First-principles data

[GFN1-xTB (tight binding)] ordered WSe1.75Te0.25 (space group Cm): computed band gap Eg = 1.0 eV
[RPBE+SOC] GeSb (space group Fm-3m), +2% (001) biaxial strain: computed band gap Eg = 0.0 eV
[DFT-LDA] GeBiGaS4 (space group I-4m2), cell parameters taken from GeBiSbS4: computed band gap Eg = 0.0 eV
[DFT (PBEsol)] PbHgS2 (space group P3m1): computed band gap Eg = 0.6 eV